1. MgZn7Se8 (space group F-43m), C on Mg's site, an ordered alloy, with the pure elements as reservoirs: rev-vdW-DF2 with HSE06 band edges (remark: not checked against measurements) E_form (E_F at midgap) 7.07 eV, stable charge state q at midgap E_F 0.00 e